| formula | symmetry | case | theory | remark | result |
|---|---|---|---|---|---|
| CaNi$_2$GaSi | I4mm, No. 107 | - | PBEsol | - | in-plane ρλ product 8.451 10⁻¹⁶ Ω m²; ρ$_0$ × λ (∥ c) 13.26 10⁻¹⁶ Ω m²; Poisson's ratio (Voigt–Reuss–Hill average) 0.318; longitudinal sound velocity v$_l$ (polycrystalline) 5.313 km/s; shear sound speed (polycrystalline) 2.747 km/s; θ$_D$ from elastic constants 366.3 K |
| TiPtPd$_2$ | P4/mmm, No. 123 | on the lattice of HfPtPd2 | HSE06 | - | N(E) within ~0.2 eV of E$_F$ 0.259 states/eV per atom; mean Fermi velocity ⟨v$_F$⟩ 3.361 10⁵ m/s |
| CoNi$_3$Cu$_2$ | P3m1, No. 156 | - | PBEsol+SOC | - | N(E) within ~0.2 eV of E$_F$ 0.988 states/eV per atom; maximum site-projected spin moment 1.675 μB; maximum magnitude of the site-projected orbital moment 0.075 μB |
| LiK3S2 | P-4m2 | - | GAM | without LO-TO splitting | highest optical phonon frequency at Γ 253 cm⁻¹ |
| Na$_2$CuPS$_4$ | I$\bar{4}$2m, No. 121 | - | PET-OMat-S (machine-learned potential) | doubtful: the cell is unstable against strain in DFT | elastic stiffness coefficient c$_{11}$ 49.80 GPa; elastic stiffness coefficient c$_{12}$ 36.66 GPa; elastic stiffness coefficient c$_{13}$ 29.02 GPa; elastic stiffness coefficient c$_{33}$ 79.23 GPa; elastic stiffness coefficient c$_{44}$ -67.17 GPa |
| Cd3Hg3S4Te2 | P3m1 | - | PBEsol | - | minimum optical phonon frequency ω$_{min}$ at the Γ point (imaginary modes negative) 13.95 cm⁻¹; lattice thermal conductivity κ$_⊥$ (normal to c) at room temperature 1.053 W m⁻¹ K⁻¹ |
| Ba$_2$AgAuO$_4$ | C2/m, No. 12 | +2.25% shear strain between [100] and [001] | PBE0+SOC | - | computed E$_g$^dir 3.020 eV; energy difference ΔE with respect to the unstrained lattice 0.933 meV atom⁻¹; τ$_{shear}$ 0.744 GPa |
| Pb$_5$Se$_4$Te | C2/m, No. 12 | -0.75% uniaxial strain along [001] | PBEsol | - | energy difference ΔE with respect to the unstrained lattice 0.229 meV atom⁻¹; uniaxial stress (tension positive) -0.331 GPa |